First-principles data

| Crystal | Symmetry | Method | Atomic volume [A^3/atom] |
|---|---|---|---|
| Cs<sub>2</sub>GeBr<sub>5</sub>I | No. 107 | PET-OMat-S (machine-learned potential) | 40 |
| Ga<sub>5</sub>N<sub>2</sub>PAs<sub>2</sub> | No. 160 | PBEsol | 17 |